{"formula": "interstitial H at the Σ3 (112)[1-10] symmetric tilt grain boundary in L12 Al3Sc", "case": "with 0.61 solute atoms per square nanometre", "xc": "DFT-PBEsol", "remark": "not checked against measurements", "segregation energy at the most favorable site relative to the corresponding bulk Al3Sc site, negative if segregating [eV]": -0.69}